At the r²SCAN+U with independent particles and HSE06's gap, at long wavelengths level, Sr2BiFeO6 (P2_1/c) (gap: HSE06, wavelength: 589, thickness: 500) shows a n(0) (IPA) of 2.29 and a long-wavelength birefringence in the independent-particle approximation of 0.052.
According to r²SCAN, BaFe2O4 (barium monoferrite) (Cmc2_1) has a total magnetic moment per atom of 0.00 Bohr magnetons per atom.
According to r²SCAN, Zn2InO4 (C2/m) has an E_f of -1.50 eV per atom.
According to r²SCAN+rVV10, SnGeS3 (P2_1/m) has a density of 3.97 g cm⁻³, an energy above the lowest-energy combination of other phases of 36 meV/atom and a cohesive energy of 3.75 eV per atom. When SnGeS3 (monoclinic, P21/c) is measured, the density is 3.879 g/cm³ (calculated from X-ray cell).
At the GGA-PBEsol level, Ti4Mn6AlGe (P-3m1) shows a density of 6.73 g cm⁻³, an energy above the lowest-energy combination of other phases of 39 meV/atom and a D(EF) of 0.82 per eV per atom.
According to r²SCAN+rVV10, Rb7K2Pt2C4I5 (P2_1/m) has an E_f of -0.90 eV per atom.
At the r²SCAN level, AlTh2ON3 (I4mm) shows a total magnetic moment per atom of 0.00 Bohr magnetons per atom.
According to r²SCAN, a (010) slab of Co2Be (Pnma) has an electron work function of 4.66 eV.